{"formula": "amorphous phase of In-Ga-Zn-O with 2:1:2 cation stoichiometry", "case": "Ga atom (neighbours O at 1.84, 1.85 and 1.86 Å; H at 1.62 Å; nearest metal Zn at 2.95 Å; 1.62 Å from the defect) at an O vacancy holding one H (charge +1; as H on metal; the missing O was bonded to 1 In, 1 Ga and 1 Zn; nearest metals Ga at 1.9 Å, Zn at 2.2 Å, Zn at 2.7 Å, In at 3.0 Å and Ga at 3.7 Å)", "xc": "LAK ΔSCF on r²SCAN geometries", "remark": "not checked against measurements; a learned potential made the glass; without the cell's charged background, about 0.2 eV higher per unit of positive charge", "core-level Ga 2p binding-energy shift (relative to its element's mean in the defect-free film) [eV]": 0.37}